Formula	Space group	System	Functional	Remark	Result	expt.
ZnTe	P6₄22	-2.4% (11-20) biaxial strain	GW (G₀W₀@r2SCAN)	-	computed lowest direct band-gap energy E_dir 1.364 eV	unstrained ZnTe (sphalerite, F-43m): band gap = 2.25 eV (at Γ)
La₂Rh₄FeSb₃	P-4m2	-	DFT (PBEsol)	-	average volume per atom 20.2 Å³/atom	-
SnZn₅Se₃TeS₂	Cm	-	DFT (PBEsol)	-	formation energy per atom -0.41 eV per atom	-
Cd₂Sn₂S₃Te	Cm	fixed Pb₂Sn₂S₃Te cell	hybrid DFT (HSE06)	-	computed bandgap 1.03 eV	-
InGaS₃	Cmc2₁	(010) biaxial strain, ε∥ = +2.4%, ε⊥ = 0	r2SCAN+rVV10	-	conduction-band effective mass 0.22 m₀	-
VAg2	Immm	-	HISS	not the ground state; doubtful	computed bandgap 0.00 eV	-
Cs₂TlCl₅	I4mm	-	DFT (PBEsol)	-	elastic-constant Debye temperature TD 93.50 K	-
MoWCoNi₂Si₄	C2	C2 configuration, 0% heteroatomic pairs	HSEsol+SOC	-	density of electronic states g(E) within roughly 0.4 eV on either side of the Fermi level 0.327 states/eV per atom	-